Calculated properties

- KNbO3 (P4mm): PBE minimum optical phonon frequency ω_min at the Γ point (imaginary modes negative) -121.7 cm⁻¹, average electronic part of the relative permittivity 5.401, long-wavelength index of refraction (isotropic average) 2.324, extraordinary minus ordinary refractive index -0.325; vs experiment: KNbO3 (Amm2): electronic permittivity = 4.69, refractive index = 2.2 (single crystal, at 633 nm); KNbO3 (orthorhombic, Amm2): size of the birefringence = 0.1789 (single crystal, at 532 nm)
- cubic perovskite CsCaCl3, (110)-plane biaxial strain: +3%: PBE minimum optical phonon frequency ω_min at the Γ point (imaginary modes negative) 27.09 cm⁻¹